First-principles data

HSE06 (relaxed in HSE06) run on a-InGaZnO₄ with interstitial O, at a site where it rests at charge 0 as a peroxide ion, with O bonded to Ga at 1.86 Å, and O bonded to Zn at 2.01 Å, In at 2.15 Å (remark: a learned potential made the glass; not checked against measurements, and a related check on crystals missed; one site in one model) finished: E_CBM - E(-/0) = 0.53 eV, E_CBM - E(2-/-) = 1.41 eV, E(2-/0) - E_VBM = 1.66 eV, E(-/0) - E_VBM = 2.10 eV, E(2-/-) - E_VBM = 1.22 eV